1. NbCuIn2 [P4/mmm], Mo substituting for Nb, 1 in 8: optPBE-vdW substitution energy E_sub 1.0 eV
2. alpha-tungsten diphosphide, niobium incorporated on the tungsten sublattice, substitution level 1/12: GGA-PBEsol substitution energy E_sub -0.9 eV
3. NbIr [No. 51], zirconium incorporated on the niobium sublattice (site 1 of 2), substitution level 1/12: r²SCAN substitution energy E_sub -0.2 eV
4. monoclinic lanthanum tantalate, niobium incorporated on the tantalum sublattice, substitution level 1/4: GGA-PBEsol substitution energy E_sub 0.7 eV
5. moissanite-6H (silicon carbide), magnesium incorporated on the silicon sublattice (site 3 of 3), substitution level 1/24: r2SCAN+D3(BJ) substitution energy E_sub 4.3 eV
6. SrMg4Zn [No. 51], silver incorporated on the magnesium sublattice (next to 6 Mg, 4 Sr and 2 Zn), substitution level 1/16: HSE substitution energy E_sub 0.0 eV
7. In6GaAs7 [P1], Ge substituting for As (site 3 of 4), 1 in 14: HSE (remark: doubtful: it includes the strain energy of another functional's geometry) substitution energy E_sub 1.7 eV
8. TaRhCu4 [No. 216], iron incorporated on the rhodium sublattice, substitution level 1/4: HSE (remark: doubtful: it includes the strain energy of another functional's geometry) substitution energy E_sub 2.0 eV
9. LaRhSi [No. 198], gallium incorporated on the silicon sublattice, substitution level 1/8: HSE (remark: doubtful: it includes the strain energy of another functional's geometry) substitution energy E_sub 0.9 eV
10. L10 AuCu [No. 123], beryllium incorporated on the copper sublattice, substitution level 1/16: r2SCAN+SOC (remark: doubtful: it includes the strain energy of another functional's geometry) substitution energy E_sub 0.1 eV
11. C49 titanium disilicide [No. 63], silver incorporated on the silicon sublattice (12-fold site), substitution level 1/20: GGA-PBEsol substitution energy E_sub 1.3 eV
12. PdGa [P213], Sn substituting for Ga, 1 in 16: r²SCAN substitution energy E_sub 0.5 eV
13. NbW6Mo [Cmmm], Hf substituting for Nb, 1 in 4: HSE substitution energy E_sub 0.6 eV
14. Na2ZnSn2S6 [No. 43], mercury incorporated on the sodium sublattice, substitution level 1/8: PET-OMat-S (machine-learned potential) substitution energy E_sub 2.5 eV
15. V4Co5Sb5 [No. 82], hafnium incorporated on the vanadium sublattice, substitution level 1/8: AM05 (remark: doubtful: it includes the strain energy of another functional's geometry) substitution energy E_sub -0.4 eV
16. beta-cobalt aluminide, lithium incorporated on the cobalt sublattice, substitution level 1/16: DFT-LDA (remark: doubtful: it includes the strain energy of another functional's geometry) substitution energy E_sub 1.2 eV
17. Ti3C2Si MAX phase, platinum incorporated on the titanium sublattice (3-fold site), substitution level 1/24: HSE substitution energy E_sub 3.1 eV
18. W2TiMoS8 [No. 156], bismuth incorporated on the molybdenum sublattice, substitution level 1/4: DFT-LDA (remark: doubtful: it includes the strain energy of another functional's geometry) substitution energy E_sub 6.8 eV
19. chalcopyrite zinc tin arsenide [No. 122], lead incorporated on the zinc sublattice, substitution level 1/8: GGA-PBEsol (remark: doubtful) substitution energy E_sub 1.7 eV
20. Sc2GeSe4 [No. 160], arsenic incorporated on the selenium sublattice (site 1 of 4), substitution level 1/16: HSE (remark: doubtful: it includes the strain energy of another functional's geometry) substitution energy E_sub 1.5 eV
21. copper thiochromite [No. 227], aluminum incorporated on the copper sublattice, substitution level 1/4: GGA-PBEsol substitution energy E_sub -1.5 eV
22. SiC2N4 [No. 224], ruthenium incorporated on the silicon sublattice, substitution level 1/8: PET-OMat-S (machine-learned potential) substitution energy E_sub 5.8 eV
23. La2Pt3Ga4Al [P-4m2], Hf substituting for La, 1 in 8: optPBE-vdW (remark: doubtful: it includes the strain energy of another functional's geometry) substitution energy E_sub 2.0 eV
24. Ag2CuSiS4 [No. 82], indium incorporated on the silicon sublattice, substitution level 1/4: PET-OMat-S (machine-learned potential) substitution energy E_sub 1.2 eV